First-principles data

Formula  Symmetry  System  Functional  Remark  Result  expt.
Heusler MnCo<sub>2</sub>Si  No. 225  -  optB86b-vdW  -  density of states within about 0.4 eV of the Fermi level 0.388 states/eV per atom; spin polarisation near the Fermi level 61.67 %; largest spin moment on one atom 2.942 μB  ordered moment = 3.6 μB (L21, for Mn)
Y<sub>6</sub>GeP<sub>2</sub>Se<sub>3</sub>  No. 2  neutral V<sub>Se</sub> (site 1 of 2), 36-atom cell  r2SCAN+rVV10  -  density of states within about 0.4 eV of the Fermi level 0.295 states/eV per atom  -
Mo<sub>8</sub>Ru  No. 139  -  DFT-r2SCAN  -  density of states within about 0.4 eV of the Fermi level 0.798 states/eV per atom  -
Zr2TiAl3  P63/mmc  neutral Al-on-Ti antisite, 36-atom cell  DFT-PBEsol  -  density of states within about 0.4 eV of the Fermi level 0.812 states/eV per atom  -
HfPt<sub>2</sub>Ag  No. 123  neutral C<sub>i</sub>, 32-atom cell  DFT-r2SCAN  -  density of states within about 0.4 eV of the Fermi level 0.267 states/eV per atom  -
A15 trimolybdenum silicide  -  In<sub>Si</sub>, 12.5% In  r2SCAN+D3(BJ)-ATM  -  density of states within about 0.4 eV of the Fermi level 0.466 states/eV per atom  -
Ca<sub>2</sub>Pd<sub>6</sub>Ga  No. 12  In<sub>Pd</sub> (11-fold site), 1 in 24  DFT-HSE06  -  density of states within about 0.4 eV of the Fermi level 0.253 states/eV per atom  -
Sr<sub>2</sub>AgPdNi<sub>7</sub>Au  No. 187  -  BEEF-vdW  -  density of states within about 0.4 eV of the Fermi level 1.105 states/eV per atom; spin polarisation near the Fermi level -43.72 %; largest spin moment on one atom 0.475 μB  -
TaPtTe<sub>5</sub>  No. 63  -  optB88-vdW  -  density of states within about 0.4 eV of the Fermi level 0.285 states/eV per atom  -
Cr<sub>8</sub>Co  No. 139  neutral V<sub>Cr</sub> (next to 2 Co and 6 Cr), 27-atom cell  DFT-r2SCAN  doubtful: the cells may be in different spin or electronic states, so their differences needn't come from the stated change  density of states within about 0.4 eV of the Fermi level 0.840 states/eV per atom; spin polarisation near the Fermi level 14.23 %; net spin moment of the cell 8.177 μB  -
Ba<sub>5</sub>Ga<sub>5</sub>Sn  No. 187  Sr<sub>Ba</sub> (14-fold site), 1 in 15  DFT-HSE06  -  density of states within about 0.4 eV of the Fermi level 0.321 states/eV per atom  -
Mg<sub>3</sub>Pt<sub>4</sub>Zn  No. 12  Hg<sub>Zn</sub>, 1 in 4  r2SCAN+SOC  -  density of states within about 0.4 eV of the Fermi level 0.243 states/eV per atom  -
Sc<sub>2</sub>Pt<sub>5</sub>Ge  No. 55  -  optB88-vdW  -  density of states within about 0.4 eV of the Fermi level 0.584 states/eV per atom  -
Y<sub>2</sub>TaPt<sub>4</sub>Ge<sub>3</sub>  No. 21  Fe<sub>Pt</sub> (site 3 of 3), 1 in 12  DFT-PBEsol  -  density of states within about 0.4 eV of the Fermi level 0.622 states/eV per atom  -
Fe<sub>13</sub>Si<sub>3</sub>  No. 221  Os<sub>Fe</sub> (site 3 of 4), 1 in 26  DFT-r2SCAN  -  density of states within about 0.4 eV of the Fermi level 0.701 states/eV per atom; spin polarisation near the Fermi level -43.25 %; net spin moment of the cell 61.86 μB; largest spin moment on one atom 2.848 μB  -
CuMnBr6  C2/m  -  rVV10  -  density of states within about 0.4 eV of the Fermi level 0.574 states/eV per atom; spin polarisation near the Fermi level 32.11 %; largest spin moment on one atom 2.912 μB  -
ScCu<sub>2</sub>Al  No. 225  Ti<sub>Sc</sub>, 1 in 8  DFT-r2SCAN  -  density of states within about 0.4 eV of the Fermi level 0.348 states/eV per atom  -
Ca<sub>2</sub>Cu<sub>4</sub>ZnGe<sub>3</sub>  No. 115  neutral V<sub>Cu</sub> (site 2 of 3), 30-atom cell  DFT (LDA)  -  density of states within about 0.4 eV of the Fermi level 0.418 states/eV per atom  -
Ta6W5Al  C2/m  -  DFT-r2SCAN  -  density of states within about 0.4 eV of the Fermi level 0.654 states/eV per atom  -
Ti5Te4  I4/m  Pt substituting for Ti (12-fold site), 1 in 15  DFT-HSE06  -  density of states within about 0.4 eV of the Fermi level 0.562 states/eV per atom  -
ScPdAuZn  No. 216  neutral Sc<sub>Pd</sub>, 32-atom cell  DFT (LDA)  -  density of states within about 0.4 eV of the Fermi level 0.588 states/eV per atom  -
PtSSe  No. 8  -  DFT (LDA)  -  density of states within about 0.4 eV of the Fermi level 0.157 states/eV per atom  -
La<sub>2</sub>Cu<sub>2</sub>GeSn  No. 187  As<sub>Ge</sub>, 1 in 4  DFT-HSE06  -  density of states within about 0.4 eV of the Fermi level 0.401 states/eV per atom  -
HfMoGa<sub>6</sub>  No. 123  -  WC  -  density of states within about 0.4 eV of the Fermi level 0.421 states/eV per atom  -